formula	case	method	remark	deformation energy of the surface [eV]	deformation energy of the adsorbate [eV]	interaction energy of the deformed adsorbate and surface [eV]	nonlocal dispersion term of the adsorption energy [eV]	zero-point energy change on adsorption [eV]	highest harmonic wavenumber of the adsorbate [cm-1]
NH2 on dried a-SiO2, free OH density 1.4 × 10¹⁴ cm⁻², with strained, exposed Si	non-dissociative adsorption, θ = 0.69 nm⁻²	r2SCAN+rVV10	one small patch, and a learned potential made the glass; the surface is metastable, as it has a lower form	1.00	0.06	-2.56	-0.11	0.18	3618